DFT results

Q: What does r2SCAN+rVV10 give for a C atom (bonded to H and 2 C) of intact adsorbed PhSH on pristine cobalt (0001) substrate (at a coverage of 1.19/nm²) (remark: at best metastable, as a reacted form is lower)?
A: The d_C-H is 1.09 Å, the r(C-C) is 1.44 Å and the height along the surface normal, measured from the adsorbate-free slab's topmost heavy atom is 2.1 Å.

Q: What does r2SCAN+rVV10 + harmonic transition-state theory on rescaled r2SCAN geometries and vibrations give for interstitial N (N<sub>i</sub>) diffusion in niobium carbide NbC [Fm-3m] (in 1 bar NH<sub>3</sub> + 1 bar H<sub>2</sub>, dilute limit assumed, compound phases excluded) (remark: not checked against measurements; the defect's cell may have distorted, which slightly raises its energy; the barrier differs much at the rougher settings that chose the path)?
A: The log10 P (permeability in atoms/m/s, T = 100 °C) is -47.2, the log10 P (permeability in atoms/m/s, T = 400 °C) is -15.5 and the log10 P (permeability in atoms/m/s, T = 800 °C) is -0.6.

Q: What does hybrid DFT (HSE06) give for a monovacancy paired with a monovacancy in diamond-cubic Ge [Fd-3m] (lowest-energy configuration for each charge state) (remark: the spin is unsure)?
A: The lowest principal value of the force dipole tensor at defect charge q = 0 (positive when it dilates the crystal) is -17.3 eV, the second-largest principal component of the elastic dipole tensor for charge state 0 (positive if the defect expands the lattice) is -17.3 eV and the P<sub>1</sub> in the 0 charge state (elastic dipole principal values ordered P<sub>1</sub> ≥ P<sub>2</sub> ≥ P<sub>3</sub>, positive for dilatation of the crystal) is -1.1 eV.

Q: What does DFT (r2SCAN) give for cleavage on the (011) plane of PtSi [Pnma] (MnP-type structure, axes b < a < c, cut between atomic planes 1.03 Å apart, with Si outermost on both sides) (remark: in r2SCAN the structure is unstable, or nearly so, even before it's strained)?
A: The normal traction T<sub>n</sub> at rigid opening δ = 1.4 Å is 8.06 GPa, the normal traction T<sub>n</sub> at rigid opening δ = 1.9 Å is 4.03 GPa, the normal traction T<sub>n</sub> at rigid opening δ = 2.6 Å is 1.68 GPa and the normal traction T<sub>n</sub> at rigid opening δ = 3.6 Å is 0.33 GPa.

Q: What does r2SCAN on HSE06 geometries give for a Cr substitutional on Si in sinoite (Si<sub>2</sub>N<sub>2</sub>O) (charge -1, spin 3/2, about C1 symmetry, nucleus: Si with 1 O at 1.63 Å and 3 N at 1.68 to 1.73 Å, 3.08 Å from the atom with the most spin) (remark: the isotropic part lacks core polarization)?
A: The isotropic hyperfine interaction with the ²⁹Si nucleus is -7.58 MHz and the axial spin-dipolar term b of the ²⁹Si A-tensor (A∥ = a<sub>iso</sub> + 2b) is -0.79 MHz.

Q: What does RPBE//r2SCAN+rVV10 give for the etch reaction CuCl(s) + HI(g) → CuI(g) + HCl(g) of bulk solid CuCl [F-43m] (remark: only r2SCAN+rVV10 has a lab check's verdict)?
A: The overall ΔE per removed atom is 0.91 eV.

Task: estimate the r2SCAN+rVV10 on r2SCAN geometries result for the recoil ejection of AlCl(OH2) from the surface of reconstructed OH-terminated amorphous Al₂O₃ after addition of HCl at 3.6 per nm² (1.11 nm² cell, 0 K, initial velocity along the outward normal given to the whole AlCl(OH₂) unit, which is anchored by 3 Al-O bonds and whose Al sits 1.47 Å below the top atom) (remark: not checked against measurements; a learned potential made the glass).
Answer: energy cost of removing a neutral AlCl(OH<sub>2</sub>) group with both fragment and surface held rigid 12.46 eV

Task: estimate the r2SCAN+rVV10//rev-vdW-DF2 result for the surface dissociation step CoH(PF<sub>3</sub>)<sub>3</sub>* + * → Co(PF<sub>3</sub>)<sub>3</sub>* + H* on Co/Si-terminated CoSi<sub>2</sub>(110) (remark: this method puts whole depositions too far uphill).
Answer: surface reaction energy ΔE, each adsorbate in its own cell -0.29 eV

Task: estimate the RPBE//r2SCAN+rVV10 result for the ligand transfer F* + SiCl2(CH3)2 → Cl* + SiFCl(CH3)2, which hands Cl to a top Ga atom (originally bonded to 3 N and 3 F) on GaN(0001), with three F for every four top Ga atoms (1.40 nm² cell) (remark: r2SCAN+rVV10 missed its lab check on barriers; a higher saddle may lie on the way; other bonds change too; the polar slab has an unscreened field).
Answer: energy barrier from the adsorbed state 0.37 eV, transition-state energy relative to the separated reactants 0.23 eV, reverse activation barrier relative to the adsorbed products 0.92 eV and overall barrier height with desorption, max(E<sub>j</sub> − E<sub>i</sub>) for state j after state i 0.37 eV

Task: estimate the rev-vdW-DF2 result for the band of the O-H stretch of hydrogen-bonded OH bonded to Si (the 3rd highest in wavenumber of 3 such; one mode per cell) at the reacting site after the step O-H* + SiMe3(OEt) → O-SiMe2(OEt)* + CH4 on SiO<sub>2</sub> (amorphous, surface OH: 4.1 nm⁻²) (1.5 nm² per periodic cell) (remark: such values missed their lab check in r2SCAN+rVV10; one small patch, and a learned potential made the glass; the product may have lower forms).
Answer: harmonic vibrational wavenumber ν̃ 3047 cm⁻¹

Q: What does HSE06 ΔSCF on r2SCAN geometries give for an In atom (neighbours O at 2.19, 2.21, 2.21, 2.22 and 2.23 Å; H at 1.78 Å; nearest metal In at 3.11 Å; 1.78 Å from the defect) at an O vacancy with one H 3.6 Å away (charge -1; as H on metal; the missing O was bonded to 3 In and 1 Ga; the metals nearest to the vacant site are Ga at 1.3 Å, In at 1.7 Å, In at 2.6 Å, In at 2.6 Å and In at 3.7 Å) in amorphous oxide of In and Ga in the atomic ratio 3:1 (remark: not checked against measurements; a learned potential made the glass; metals trap two of the electrons, and in HSE06 such forms are almost never as stable as charge +1; without the cell's charged background, about 0.2 eV higher per unit of positive charge)?
A: The In 3d chemical shift in binding energy, referenced to the average of all In sites in the defect-free film is -0.06 eV.

Q: What does PBEsol on HSE06 geometries give for an Os substitutional on Zr in monoclinic ZrO<sub>2</sub> [P2<sub>1</sub>/c] (charge -1, spin 1/2, about C1 symmetry, nucleus: Zr with 7 O at 2.04 to 2.29 Å, 3.34 Å from the atom with the most spin)?
A: The local spin population from Voronoi analysis is 0.002 electrons.

Task: estimate the hybrid DFT (HSE06) result for a Ge substitutional on Al paired with a Zn substitutional on Al in wurtzite AlN (charge +1, spin 1/2, about C1 symmetry, nucleus: N with 3 Al at 1.90 Å and 1 Zn at 2.22 Å, with the most spin).
Answer: ¹⁴N Fermi contact hyperfine constant 17.7 MHz, axial part b of the ¹⁴N hyperfine interaction (A∥ = a<sub>iso</sub> + 2b) 29.3 MHz, ¹⁴N NQCC 5.35 MHz, EFG asymmetry parameter η 0.01, local spin population from Voronoi analysis 0.612 electrons and site-projected net spin of s character (PAW sphere) 0.014 electrons

Task: estimate the r2SCAN+rVV10 result for rearranged bare-surface C54-TiSi<sub>2</sub>(001) with 11.5 O atoms per nm² adsorbed (1.57 nm² slab cell) (remark: a rebuilt layer, which a real surface needn't reach; from a provisional projection; r2SCAN+rVV10's magnetism here may be an artefact).
Answer: initial mean ICOHP of the Ti–Si back bonds that survive modification, for surface Ti that ends up lifted and bonded to 4 added O -1.80 eV and bond-averaged ICOHP after modification between a lifted surface Ti bound to 4 added O and the Si neighbours to which it is still back-bonded -1.61 eV

Task: estimate the r2SCAN with half a core hole result for an O atom (of a hydroxyl; neighbours Ga at 1.88 Å (which has 4 O), Zn at 2.09 Å (4 O), Zn at 2.39 Å (4 O); H at 0.974 Å; 0.97 Å from the defect) at interstitial H (charge +1; as a hydroxyl; nearest metals Zn at 2.6 Å, Ga at 2.6 Å, Zn at 2.7 Å, In at 2.8 Å and In at 3.2 Å) in amorphous InGaZnO<sub>4</sub> generated with a cooling rate of 3 K/ps (broadening of 1 eV, energy axis shifted so the ZnO peak matches experiment) (remark: not checked against measurements; a learned potential made the glass; includes a lasting rearrangement of the glass).
Answer: O K-edge absorption intensity at the top of peak 1 of 2 (as a cross section) 1.08 Mb and O K-edge XAS intensity at the top of peak 2 of 2 (as a cross section) 1.22 Mb

Task: estimate the r2SCAN+rVV10 result for the reaction Hf-O + CH3OH → Hf-OCH3 + H-O of one molecule with one Hf-O bond in HfSiO<sub>4</sub> in the amorphous state (one typical site with d(Hf–O) = 2.19 Å, CN(attacked Hf) = 7 O, CN(leaving O) = 1 Si + 2 Hf, angles at O = 87° and 136° to this bond) (remark: not checked against measurements; a learned potential made the glass; other bonds change too; the search is unsure in glasses with a metal).
Answer: insertion energy of the intact molecule from the gas phase to a site beside the bond in the empty glass -1.12 eV

Task: estimate the LC-ωPBE-D3(BJ)/SMD//B3LYP-D4 result for H<sub>3</sub>PO<sub>4</sub> attack on a Si(OH)<sub>2</sub>F-OSiH<sub>3</sub> cluster representing SiO<sub>2</sub> with Si–O bond rupture in aqueous medium (microsolvated with 1 extra H2O, 1 mol·L⁻¹ etchant, associative (via adduct)) (remark: this method missed its lab check).
Answer: largest free energy barrier at 25 °C measured from the reactants or any preceding minimum 53.9 kJ/mol and log10 of the per-bond transition state theory rate in s⁻¹ at 25 °C in 1 M etchant 3.4

Task: estimate the transition-state theory on rev-vdW-DF2 on r2SCAN+rVV10 geometries result for one H2O molecule in GeS<sub>2</sub> in the amorphous state (remark: not checked against measurements; a learned potential made the glass; uncertain by an order of magnitude or more; a real film may be far more permeable; in some cells a lower path may be missing, or what the saddle joins is unconfirmed, or the barrier is only a lower bound for its path, or one of the path's saddles is unconfirmed, so the barrier may be too low, or the top is approximate, as no saddle converged).
Answer: log10 P (P in mol m⁻¹ s⁻¹ Pa⁻¹, dilute gas, 200 °C, median of 5 cells) -15.9 and log10 P (P in mol m⁻¹ s⁻¹ Pa⁻¹, dilute gas, 400 °C, median of 5 cells) -15.7

Q: What does B3LYP-D4/C-PCM give for the aqueous cleavage of the In-O bond of In(OH)2(H2O)-OIn(OH)2(H2O) (a cluster model of In2O3) by OH⁻ (3 further explicit waters, etchant at 1 mol/L, hydrolysis) (remark: this method missed its lab check; the metal has fewer neighbors than in many solids, so may react far more easily than its film; the metal may hold too few waters; ωB97M-V's barriers on metals are below measured ones; forms with a further bridge, which can be much lower, were left out)?
A: The free energy difference at 25 °C between the two points that fix the ωB97M-V barrier (upper minus lower) is 23.6 kJ/mol.

Task: estimate the r2SCAN on r2SCAN+rVV10 geometries result for a Br atom (bonded to Si; accepting an H bond from O; one of 3 alike) of intact adsorbed SiBr4 on a-HfO<sub>2</sub> functionalized with OH at 6.7 groups/nm² (at a coverage of 0.84/nm²) (remark: one small patch, and a learned potential made the glass; at best metastable, as a reacted form is lower).
Answer: ground-state partial charge on Br from Bader analysis -0.65 e, Bader atomic charge q(Br) in the core-hole final state, hole charge counted 0.04 e, number of electrons gained by the adsorbate on core-hole formation from Bader analysis, which overestimates the charge transfer 0.14 and range of initial-state Br 3d5/2 core-level shifts among like atoms (max − min) 0.20 eV

Q: What does r2SCAN+rVV10 give for the band of the symmetric C-H stretch of CH3 bonded to Pt (2 modes per cell) at the reacting site after the step Pt(MeCp)Me3 → Pt(MeCp)Me2* + Me* on Ru(0001) surface with a (2×2) overlayer of O in hcp hollows at 0.25 ML coverage (1.0 nm² per periodic cell) (remark: such values missed their lab check in r2SCAN+rVV10; the product may have lower forms)?
A: The harmonic vibrational frequency of the band's lowest mode is 2993 cm⁻¹ and the highest harmonic normal-mode frequency within the band is 3002 cm⁻¹.

Q: What does LAK with a full core hole on r2SCAN geometries give for an O atom (neighbours In at 2.07 Å (which has 5 O), In at 2.12 Å (6 O), In at 2.14 Å (6 O)) in amorphous In-Ga-Zn oxide (In:Ga:Zn = 10:1:1) (defect-free, quenched sample 7, 1 eV broadening, energy scale calibrated to ZnO's measured peak) (remark: such values missed their lab check; a learned potential made the glass)?
A: The location of the 5th of 5 maxima in the O K-edge absorption cross-section is 546.7 eV.

Task: estimate the hybrid DFT (HSE06) result for a Tc substitutional on Ga in monoclinic Ga<sub>2</sub>O<sub>3</sub> (charge +2, spin 1, on the Ga site with 6 O at a mean 2.00 Å, about C1 symmetry, nucleus: Ga with 4 O at 1.82 to 1.87 Å, 3.39 Å from the atom with the most spin).
Answer: ⁶⁹Ga quadrupole coupling constant 21.1 MHz, EFG asymmetry parameter η 0.03, local spin population from Voronoi analysis 0.006 electrons, site-projected net spin of s character (PAW sphere) 0.002 electrons, PAW-sphere p spin population of the atom 0.004 electrons and d-projected spin magnetization within the atom's PAW sphere 0.002 electrons

Q: What does r2SCAN with semicore states give for an O atom (bonded to 3 Ga at 1.83 to 1.98 Å) in amorphous oxide of Ga and Zn in the atomic ratio 5:1 (pristine structure from quench run 6) (remark: such values missed their lab check; a learned potential made the glass)?
A: The ¹⁷O QCC (C_Q) is 4.67 MHz.